compound	method	remark	log10 doping limit (cm⁻³)
BAs grown in a hydrogen ambient (10^−3 bar, 900 °C, anion share 0.25) with Be at a doping level of 10^18.5 cm⁻³ and given a post-growth anneal at 575 °C	our DFT code (r2SCAN)	in holes, at the solubility limit	19.52
4H-SiC crystal grown at 1900 °C (anion share 1) with Al incorporated at 10^18.95 cm⁻³	HSE06 defect energies in mass action	in holes, at the solubility limit	18.85
BAs with 10^19.73 beryllium dopant atoms per cubic centimetre, synthesized at 800 °C with the anion share set to 1	HSE (25% exact exchange, 33% in cubic BN) defect energies in mass action	in holes, at the solubility limit	18.67
GaAs grown in a hydrogen ambient (10^−1 bar, 750 °C, anion share 0.6) with Be at a doping level of 10^16.1 cm⁻³ and given a post-growth anneal at 400 °C	VASP (PBEsol)	in holes, at the solubility limit	20.73
GaSb grown in a hydrogen ambient (10^−2 bar, 690 °C, anion share 0.72) with Cd at a doping level of 10^19.35 cm⁻³ and given a post-growth anneal at 450 °C	VASP (PBEsol)	in holes, at the solubility limit	20.41
GaAs, doped with 10^15.4 cm⁻³ Mg, grown at 625 °C with anion share 0.5 and 10^−1 bar of hydrogen, annealed at 450 °C	VASP (PBEsol with hybrid band edges)	in holes, at the solubility limit	17.97
WS2, doped with 10^19.25 cm⁻³ Ta, grown at 800 °C with anion share 0.7 and 10^−3.5 bar of hydrogen, annealed at 425 °C	our DFT code (r2SCAN)	hydrogen from H2 or its compound with the anion, whichever gives it the lower chemical potential; in holes, at the solubility limit	20.61
WSe2 with 10^20.65 tantalum dopant atoms per cubic centimetre, synthesized at 1000 °C with the anion share set to 0.6	VASP (PBEsol with hybrid band edges)	in holes, at the solubility limit	20.76
InP with 10^16.3 magnesium dopant atoms per cubic centimetre, synthesized at 735 °C with the anion share set to 1	our DFT code (r2SCAN)	in holes, at the solubility limit	17.20
SnSe with 10^16.3 gallium dopant atoms per cubic centimetre, synthesized at 400 °C with the anion share set to 1	VASP (PBEsol with hybrid band edges)	in holes, at the solubility limit	18.57
CuGaS2 containing 10^18 Zn atoms/cm³, grown at 400 °C, anion richness 1 (0 = anion-poor, 1 = anion-rich) and copper share 1	VASP (PBEsol)	in holes, at the solubility limit	20.47
GaSb with 10^20.38 silicon dopant atoms per cubic centimetre, synthesized at 520 °C with the anion share set to 0	our DFT code (r2SCAN)	in holes, at the solubility limit	20.34
GaSb, doped with 10^19.56 cm⁻³ Zn, grown at 550 °C with anion share 0.75 and 10^−1 bar of hydrogen, annealed at 400 °C	our DFT code (r2SCAN)	in holes, at the solubility limit	20.72
ZnTe with 10^17 phosphorus dopant atoms per cubic centimetre, synthesized at 900 °C with the anion share set to 0.4	our DFT code (r2SCAN)	in holes, at the solubility limit	20.14
P-doped (10^18.8 cm⁻³) CdTe alloyed with 35% CdSe and grown at 1000 °C with an anion share of 0.5	VASP (PBEsol with hybrid band edges)	in holes, at the solubility limit	16.43
SnO doped to 10^20 atoms/cm³ with sodium and to 10^19.4 atoms/cm³ with lead (grown at 300 °C, anion share 1)	VASP (PBEsol with hybrid band edges)	in holes, at the solubility limit	17.48